Simulation summary

Within r²SCAN, Pb3Bi24HfTe12Se12S4 (Cm) is found to have a net magnetization of 0.00 μ_B/atom. orthorhombic Pd33Se4 (Amm2, #38) was studied in r²SCAN+rVV10 (remark: the magnetic order is undecided), where its net magnetization equals 0.22 μ_B/atom.